Calculated properties

When SrNaI$_3$ [P-6, hexagonal] is calculated with r²SCAN+rVV10, the theoretical energy band gap is 4.0 eV. We ran r2SCAN on Be$_2$MgBaF$_8$ [C2/m, monoclinic] and found that its m$_h$* (∥ b) is 2.7 mₑ and its hole effective mass along the a axis is 3.8 mₑ.